{"formula": "clean (110) surface of tungsten", "case": "reaction HfCp(NMe2)3 → C11H22HfN3* + H* (by C-H scission; HfCp(NMe2)3 = (cyclopentadienyl)tris(dimethylamido)hafnium) at a full inhibitor layer of octylphosphonic acid (bound by OctPO3H2 → PC8H18O3* + ½ H2; 5.4 per nm²), less one molecule per cell,, 1.48 nm² cell", "xc": "optB88-vdW//r²SCAN+rVV10", "remark": "not checked against measurements; a surface atom is drawn up, over an unknown barrier; from a constrained structure, not a true saddle; the reference layer relaxed to a lower form", "ETS relative to the separated reactants [eV]": 7.59, "activation energy from the adsorbed state [eV]": 8.50, "ETS(inhibited) − ETS(uninhibited), each at its best site [eV]": 10.11}
{"formula": "clean (0001) surface of ruthenium", "case": "reaction [CH3S]* + Ru(EtCp)2 → EtCp* + [CH3S]Ru(EtCp) (Ru(EtCp)2 = bis(ethylcyclopentadienyl)ruthenium) at a full inhibitor layer of methanethiol (bound by MeSH → CH3S* + ½ H2; 6.3 per nm²), 1.57 nm² cell", "xc": "r²SCAN+rVV10", "remark": "not checked against measurements; from a constrained structure, not a true saddle", "ETS relative to the separated reactants [eV]": 4.00, "activation energy from the adsorbed state [eV]": 4.68}
{"formula": "OH-terminated amorphous SiO₂ (4.1 OH nm⁻²)", "case": "reaction O-[C4H12NSi]* + WF6 → O-WF5* + [C4H12NSi]F at a full inhibitor layer of bis(dimethylamino)dimethylsilane (bound by SiMe2(NMe2)2 + H* → SiC4H12N* + C2H7N; 2.1 per nm²), less one molecule per cell,, 1.45 nm² cell", "xc": "HSE06-D3(BJ)//r²SCAN+rVV10", "remark": "not checked against measurements; one patch of a glass that a learned potential made; the reference layer relaxed to a lower form; the slab has a lower form", "ETS relative to the separated reactants [eV]": 1.74, "activation energy from the adsorbed state [eV]": 2.27, "final-state energy with products adsorbed, relative to reactants at infinite separation [eV]": 0.26, "ΔE, separated reactants → separated products [eV]": 0.03}
{"formula": "clean (111) surface of copper", "case": "reaction Hf(MeCp)2Me(OMe) → Hf(MeCp)2(OMe)* + Me* (Hf(MeCp)2Me(OMe) = methoxo(methyl)bis(methylcyclopentadienyl)hafnium) at a full inhibitor layer of acetic acid (bound by AcOH → C2H3O2* + ½ H2; 6.7 per nm²), 1.48 nm² cell", "xc": "optB88-vdW//r²SCAN+rVV10", "remark": "not checked against measurements; a higher saddle may lie on the way; a lower path may exist; an unconfirmed saddle; its electronic state is in doubt; the inhibitors move aside, over an unknown barrier", "ETS relative to the separated reactants [eV]": 1.97, "activation energy from the adsorbed state [eV]": 2.77, "ETS(inhibited) − ETS(uninhibited), each at its best site [eV]": 2.37}
{"formula": "OH-terminated amorphous Al₂O₃ (7.2 OH nm⁻²)", "case": "reaction O-H* + MoF6 → O-MoF5* + HF at a full inhibitor layer of butylphosphonic acid (bound by BuPO3H2 + OH* → PC4H10O3* + H2O; 5.4 per nm²), less one molecule per cell,, 1.11 nm² cell", "xc": "rev-vdW-DF2//r²SCAN+rVV10", "remark": "not checked against measurements; one patch of a glass that a learned potential made; the reference layer relaxed to a lower form; the slab has a lower form", "ETS relative to the separated reactants [eV]": 0.54, "activation energy from the adsorbed state [eV]": 1.18, "ETS(inhibited) − ETS(uninhibited), each at its best site [eV]": 1.38, "final-state energy with products adsorbed, relative to reactants at infinite separation [eV]": -0.47, "ΔE, separated reactants → separated products [eV]": -0.11}
{"formula": "clean (110) surface of molybdenum", "case": "reaction MoCl5 → MoCl5* (between the inhibitors) at a full inhibitor layer of 1-hexyne (bound by BuCCH → C6H9* + ½ H2; 5.9 per nm²), less one molecule per cell,, 1.54 nm² cell", "xc": "rev-vdW-DF2//r²SCAN+rVV10", "remark": "not checked against measurements; the top may be a constrained point on the way into the layer", "ETS relative to the separated reactants [eV]": -0.26}
{"formula": "clean TiN(100) surface", "case": "reaction [C4H9O3P]H* + RuCp2 → [C4H9O3P]Ru(C5H5)* + CpH (RuCp2 = bis(cyclopentadienyl)ruthenium) at a full inhibitor layer of butylphosphonic acid (bound by BuPO3H2 → PC4H10O3* + ½ H2; 5.6 per nm²), 1.78 nm² cell", "xc": "rev-vdW-DF2//r²SCAN+rVV10", "remark": "not checked against measurements; from a constrained structure, not a true saddle", "ETS relative to the separated reactants [eV]": 8.86}
{"formula": "OH-terminated amorphous HfO₂ (6.7 OH nm⁻²)", "case": "reaction [C4H10O3Si]H* + HfCp(NMe2)3 → [C4H10O3Si]Hf(C5H5)(NMe2)2* + HNMe2 (HfCp(NMe2)3 = (cyclopentadienyl)tris(dimethylamido)hafnium) at a full inhibitor layer of butyltrihydroxysilane (bound by Si(nBu)(OH)3 + OH* → SiC4H11O3* + H2O; 4.2 per nm²), less one molecule per cell,, 1.19 nm² cell", "xc": "optB88-vdW//r²SCAN+rVV10", "remark": "not checked against measurements; an unconfirmed saddle; one patch of a glass that a learned potential made; the reference layer relaxed to a lower form", "ETS relative to the separated reactants [eV]": -0.99, "activation energy from the adsorbed state [eV]": 0.15}